Simulation summary

clean C54-TiSi2(001) surface, reaction HfCpCl3 → Hf(C5H5)Cl2* + Cl* (HfCpCl3 = trichloro(cyclopentadienyl)hafnium), 1.57 nm² surface unit cell, gas-phase pressure of 10 Pa
functional: transition-state theory on rev-vdW-DF2//r2SCAN+rVV10
remark: this method missed its lab check on sticking probabilities; an upper limit; no saddle was found; the slab has a lower form
log10 of the reactive sticking coefficient at 250 °C: 0.0

gas-phase reaction Hf(CH3O)3Cp + Si(OH)2(OSiH3)2 → Hf(OSi(OH)(OSiH3)2)(CH3O)2Cp + CH3OH, second reactant: a molecular model of a geminal silanol; surface modeled: silica
functional: transition-state theory with Eckart tunneling on ωB97M-V//ωB97X-D3(BJ)
remark: not checked against measurements; overstated, as the saddle lies below the reactants
base-10 logarithm of the high-pressure-limit probability of reaction per collision at 100 °C: -2.5
base-10 logarithm of the high-pressure-limit probability of reaction per collision at 200 °C: -3.9
base-10 logarithm of the high-pressure-limit probability of reaction per collision at 300 °C: -4.8
base-10 logarithm of the high-pressure-limit probability of reaction per collision at 400 °C: -5.4

the gas-phase abstraction Ru(CH2CHCHCH2)(PhEt) + H → Ru(cyclo[C(CHCH3)CHCHCHCHCH])(CH2CHCHCH2) + H2, PhEt: ethylbenzene
functional: transition-state theory with Eckart tunneling on ωB97M-V//ωB97X-D3(BJ)
remark: not checked against measurements
base-10 logarithm of the high-pressure-limit probability of reaction per collision at 100 °C: -5.1
base-10 logarithm of the high-pressure-limit probability of reaction per collision at 200 °C: -4.6
base-10 logarithm of the high-pressure-limit probability of reaction per collision at 300 °C: -4.2
base-10 logarithm of the high-pressure-limit probability of reaction per collision at 400 °C: -3.9

the gas-phase reaction HfCpCl3 + SiH(OSiH3)3 → HfHCl3 + Si(OSiH3)3(cyclo[CHCHCHCHCH]), second reactant: a molecular model of a hydride; surface modeled: silica
functional: transition-state theory with Eckart tunneling on ωB97M-V//ωB97X-D3(BJ)
remark: not checked against measurements; another of the model's groups binds in the highest saddle, which may lie too low
base-10 logarithm of the high-pressure-limit probability of reaction per collision at 100 °C: -26.7
base-10 logarithm of the high-pressure-limit probability of reaction per collision at 200 °C: -22.6
base-10 logarithm of the high-pressure-limit probability of reaction per collision at 300 °C: -20.0
base-10 logarithm of the high-pressure-limit probability of reaction per collision at 400 °C: -18.1